r2SCAN+SOC run on NbIr3 (space group Pm-3m), Co substituting for Ir, 4.17% Co finished: density of states within about 0.4 eV of the Fermi level = 0.430 states/eV per atom
PBEsol run on TiNbSi2As2 (space group P4mm), neutral As vacancy (next to 4 As, 4 Nb and 1 Ti), 24-atom cell, from the pure elements finished: defect formation energy = 3.2 eV